Computed values

- LiIrO2 (R-3m), (0001) surface, slab: large: the study of adsorption in HSE06 (starting from r²SCAN's structures) adsorption energy of CO by HSE06 -0.26 eV
- (001)-oriented Cu$_2$Zn$_3$SiS$_6$ surface (C2, No. 5), slab: large: the study of adsorption in HSE06 (starting from r²SCAN's structures) adsorption energy of CO by HSE06 -0.62 eV
- (0001)-oriented MnHfO$_3$ surface (R$\bar{3}$, No. 148), slab: large: the study of adsorption in HSE06 (starting from r²SCAN's structures) adsorption energy of CO by HSE06 -0.30 eV
- (010)-oriented beta-Ga$_2$Se$_3$ surface (Cc, No. 9), slab: large: the study of adsorption in HSE06 (starting from r²SCAN+rVV10's structures) adsorption energy of CO by HSE06 -0.31 eV
- BaHfSe3 (Pnma), (100) surface, slab: large: the study of adsorption in HSE06 (starting from r²SCAN+rVV10's structures) adsorption energy of CO by HSE06 -0.63 eV
- (001)-oriented Li$_8$Th$_3$ZrTe$_{12}$ surface (P2, No. 3): the study of adsorption in HSE06 (starting from r²SCAN's structures) adsorption energy of CO by HSE06 -0.30 eV
- (10$\bar{1}$4)-oriented RbInO$_2$ surface (R$\bar{3}$m, No. 166): the study of adsorption in HSE06 (starting from r²SCAN's structures) adsorption energy of CO by HSE06 -0.87 eV
- (110)-oriented CuZn$_2$AlS$_4$ surface (Pmn2$_1$, No. 31), slab: large: the study of adsorption in HSE06 (starting from r²SCAN's structures) adsorption energy of CO by HSE06 -0.47 eV
- Ca3GeI2 (C2/m), (001) surface, slab: large: the study of adsorption in HSE06 (starting from r²SCAN+rVV10's structures) adsorption energy of CO by HSE06 -0.50 eV
- (101)-oriented AgCu$_2$TaSe$_4$ surface (P$\bar{4}$2m, No. 111): the study of adsorption in HSE06 (starting from r²SCAN's structures) adsorption energy of CO by HSE06 -1.30 eV
- sulvanite-type Cu3TaS4 (P-43m), (100) surface, slab: large: the study of adsorption in HSE06 (starting from r²SCAN's structures) adsorption energy of CO by HSE06 -1.33 eV
- (010)-oriented HfTaGaB$_3$ surface (Cmcm, No. 63): the study of adsorption in HSE06 (starting from r²SCAN's structures) adsorption energy of CO by HSE06 -0.46 eV
- (100)-oriented AgBi$_5$Ta$_4$O$_{18}$ surface (Pmc2$_1$, No. 26), slab: large: the study of adsorption in HSE06 (starting from r²SCAN's structures) adsorption energy of CO by HSE06 -0.88 eV
- ($\bar{1}$11)-oriented AgBi$_4$ReO$_{10}$ surface (P$\bar{1}$, No. 2), slab: large: the study of adsorption in HSE06 (starting from r²SCAN's structures) adsorption energy of CO by HSE06 -0.43 eV
- (110)-oriented ZnAlCrSe$_4$ surface (Imma, No. 74), slab: large: the study of adsorption in HSE06 (starting from r²SCAN's structures) adsorption energy of CO by HSE06 -0.72 eV
- SrCa2GeI2 (C2/m), (001) surface, slab: large: the study of adsorption in HSE06 (starting from r²SCAN+rVV10's structures) adsorption energy of CO by HSE06 -0.53 eV